First-principles data

LAK on r²SCAN geometries gives an O atom (bonded to 2 In, 1 Ga and 1 Zn; 3.26 Å from the defect) at an O vacancy (charge +2; the missing O was bonded to 1 In, 1 Ga and 1 Zn; nearest metals Zn at 2.0 Å, In at 2.3 Å, Ga at 2.9 Å, Zn at 3.2 Å and Ga at 3.3 Å) in low-density amorphous InGaZnO₄ (4.75 g/cm³) (remark: such values missed their lab check; a learned potential made the glass; the sign means little, as η is near 1) a quadrupole coupling C_Q of ¹⁷O of -1.27 MHz.